Calculated properties

Q: What does r2SCAN on HSE06 geometries give for the (F_O–F_O) defect complex in monoclinic ZrO2 (space group P2_1/c) (charge +1, spin 1/2, on the O site with 3 Zr at a mean 2.09 Å and the O site with 3 Zr at a mean 2.09 Å, about C1 symmetry, nucleus: F with 3 Zr at 2.20 to 2.29 Å and 1 O at 2.49 Å, part of the defect, 2.21 Å from the atom with the most spin)?
A: The Voronoi spin population of the atom is 0.012 electrons.

Q: What does HISS give for Al on Si's site near the interface of SiO2 on Si3N4 (1.1 Å into the amorphous SiO2 from interface 2, at a site bonded to 1 N + 3 O, Fermi level at the VBM of amorphous Si3N4, against fcc Al and Si) (remark: one site in one model; a hybrid's energy for a metal is a doubtful reference; not checked against measurements)?
A: The formation energy of the 0 charge state is 1.62 eV and the formation energy of the -1 charge state is 2.19 eV.

Task: estimate the HSE06 on r2SCAN geometries result for an In atom (bonded to 5 O; 4.00 Å from the defect) at an O vacancy (charge +2; the missing O was bonded to 1 In, 1 Ga and 1 Zn; nearest metals In at 2.3 Å, Zn at 2.7 Å, Zn at 2.7 Å, Ga at 3.2 Å and Ga at 3.4 Å) in amorphous InGaZnO_x (In/Ga/Zn molar ratio 4/2/3) (remark: such values missed their lab check, which had only other elements; a learned potential made the glass; includes a lasting rearrangement of the glass).
Answer: nuclear quadrupole interaction constant C_Q(¹¹⁵In) 209 MHz

Task: estimate the r2SCAN ΔSCF on r2SCAN+rVV10 geometries result for a C atom (in a molecule with no bond to the surface; bonded to 3 H and C; one of 4 alike) of intact adsorbed Zr(NEtMe)4 on α-cristobalite SiO2(101) with 2.4 OSiMe3 and 2.4 OH per nm² (coverage 0.61 per nm²) (remark: not checked against measurements; one of several forms of this termination).
Answer: C 1s BE shift relative to C bonded to 3 H and C in isolated gas-phase TEMAZ -0.60 eV, initial-state part of the C 1s shift (relative to C bonded to 3 H and C in gaseous Zr(NEtMe)4) -0.13 eV and final-state (screening) part of the C 1s shift (relative to C bonded to 3 H and C in gaseous Zr(NEtMe)4) -0.47 eV

Q: What does HISS give for an N dangling bond (backed by two Al and one Ga) with added H near the interface of Si3N4 on the polar faces of Al0.25Ga0.75N (1.0 Å into the Al0.25Ga0.75N from interface 2, the N face, (000-1), of Al0.25Ga0.75N against Si3N4) (remark: one site in one model; a lower structure may be missing; not checked against measurements)?
A: The ΔE(passivation) with H2 molecules as the source or sink of atoms, for ε_F at midgap in Al0.25Ga0.75N (negative values exothermic) is -2.20 eV.

Task: estimate the rev-vdW-DF2 on r2SCAN+rVV10 geometries result for the reaction Si-O + CH3OH → Si-OCH3 + H-O of one molecule with one Si-O bond in OSG network (SiCOH) of composition Si32C16O48H32 whose bridging units are 25% CH2 (one bond chosen as representative, 1.62 Å long, coordination 4 O at the attacked Si and 2 Si at the leaving O, angle at that O 128°) (remark: not checked against measurements; the glass is a bond-switching model).
Answer: ΔE(free molecule + empty glass → pre-reaction complex) -0.45 eV

Q: What does LAK ΔSCF on r2SCAN geometries give for a metal with a share of the trapped electrons at interstitial H (charge -1; with two electrons trapped on metals) in amorphous InGaZnO4 of low density (4.75 g/cm³) (remark: not checked against measurements; a learned potential made the glass; without the cell's charged background, about 0.2 eV higher per unit of positive charge; some sites may ionize in a larger cell; some sites aren't minima in HSE06; some sites include a lasting rearrangement of the glass; most sites are probably less stable than at charge +1)?
A: The Zn 2p core-level shift (CLS) averaged over 8 Zn sites and referenced to the mean Zn binding energy in the defect-free film is -0.17 eV, the minimum Zn 2p core-level binding-energy shift over 8 Zn sites (relative to the Zn mean in the defect-free film) is -0.44 eV and the E_b(Zn 2p, highest of 8 Zn sites) − E_b(Zn 2p, defect-free film mean) is 0.18 eV.

Q: What does PBEsol on r2SCAN geometries give for the recoil ejection of Ge from the surface of bare Ge(100), with buckled dimers (p(2×2)) (kick 50° from the outward normal at a random open azimuth to the Ge atom, which has 3 Ge-Ge bonds to the surface and is outermost, 1.28 nm² cell at 0 K) (remark: the same calculation in r2SCAN missed its lab check on differences between elements' cohesive energies)?
A: The energy required to fully detach neutral Ge without re-optimisation of any atomic positions is 5.23 eV.